Computed values

r2SCAN+rVV10 run on ZnGeN₂ in No. 156, carbon substituting for nitrogen (next to 1 Ge and 3 Zn), 1 out of 18 (remark: doubtful: it includes the strain energy of another functional's geometry) finished: energy of substitution = 3.08 eV